Ru in place of one Sc atom 2.6 Å below the Al/Sc-terminated Al3Sc(111) surface by r2SCAN+rVV10 on rescaled rev-vdW-DF2 geometries (remark: the same calculation in rev-vdW-DF2 missed its lab check on pure metals) => substitution energy (Ru taken from solid Ru, Sc returned to solid Sc) 0.88 eV, segregation energy (from the like site 4.9 Å deep, negative if this site is favored) -0.77 eV
ZrCo2Si2 (No. 139) by r2SCAN+SOC + Boltzmann transport (remark: the same calculation in r2SCAN missed its lab check) => phonon-limited resistivity at 673 K (along a) 44.7 μΩ cm, phonon-limited resistivity at 673 K (along c) 18.9 μΩ cm, phonon-limited resistivity at 673 K (averaged over directions) 30.7 μΩ cm
gas-phase reaction AlH2(NEtMe) → AlH + HNEtMe by CCSD(T)//PBE0-D3(BJ) (remark: not checked against measurements) => reaction enthalpy at 298 K 208.8 kJ/mol
gas-phase reaction of Ru(dmbd)(CO)2 with SiH2Cl2 yielding Ru(SiH2Cl)(dmbd)Cl(CO)2 via oxidative addition, dmbd: 2,3-dimethylbutadiene by transition-state theory with Eckart tunneling on PBE0-D3(BJ)//ωB97X-D3(BJ) (remark: the same calculation in ωB97M-V missed its lab check on rates; part of the path wasn't followed, so the barrier may be higher; overstated, as the saddle lies below the reactants; may be far slower at low pressure) => log10 of the rate constant in cm³ molecule⁻¹ s⁻¹ (100 °C, high-pressure limit) -15.6, log10 of the rate constant in cm³ molecule⁻¹ s⁻¹ (200 °C, high-pressure limit) -15.8, log10 of the rate constant in cm³ molecule⁻¹ s⁻¹ (300 °C, high-pressure limit) -15.8, log10 of the rate constant in cm³ molecule⁻¹ s⁻¹ (400 °C, high-pressure limit) -15.8
reaction RuCl2(CO)3(g) + 1/3 Al(CH3)3(g) → Ru(s) + 1/3 AlCl3(g) + CH3Cl(g) + 3 CO(g) by ωB97M(2) with measured sublimation enthalpies (remark: the same calculation in ωB97M-V missed its lab check) => reaction enthalpy at 298 K 0.58 eV
amorphous AlF3, reaction Al(CH3)2* + F* + Al(CH3)3(g) → Al(CH3)3* + AlF(CH3)2(g) at a top Al atom (originally bonded to 5 F), 1.39 nm² cell by rev-vdW-DF2//r2SCAN+rVV10 (remark: not checked against measurements; a state may be metastable; one site of one small amorphous model) => reaction energy of the ligand's uptake 0.77 eV
TiI4 on hydroxylated α-cristobalite SiO2(101) with 4.9 Q3 silanols per nm², adsorbed without dissociation, 0.61/nm² by RPBE-D3//r2SCAN+rVV10 (remark: the same calculation in r2SCAN+rVV10 missed its lab check) => adsorption energy (negative if bound) -0.57 eV
gaseous WF4(OMe2), name: (dimethyl ether)tetrafluorotungsten by ωB97M-V//ωB97X-D3(BJ) (remark: not checked against measurements) => adiabatic ionization energy 7.23 eV
acetylacetone (enol) adsorbed on Si0.5Ge0.5(100)-(2×1), with one H on each dimer atom, adsorbed without dissociation, 0.82/nm² by HSE06-D3//r2SCAN+rVV10 (remark: not checked against measurements; one random arrangement of the alloy; at best metastable, as a reacted form is lower in r2SCAN+rVV10) => adsorption energy (negative if bound) -0.48 eV
gas-phase electron-impact dissociative ionization e + B(GeH3)Cl2 → B(GeH3)Cl⁺ + Cl + 2e by r2SCAN-D4//ωB97X-D3(BJ) (remark: not checked against measurements) => thermochemical threshold energy at 0 K 11.98 eV
gas-phase dissociative electron attachment e⁻ + MnCpF → MnF⁻ + Cp by PBE0-D3(BJ)//ωB97X-D3(BJ) (remark: not checked against measurements) => thermochemical threshold energy at 0 K 2.15 eV
N-doped amorphous In-Zn-O (one N_O, In:Zn = 5:1), defect charge state 0, N forming 2.07, 2.09 and 2.15 Å bonds with In by r²SCAN (remark: a learned potential made the glass) => Bader charge of that N -1.12 e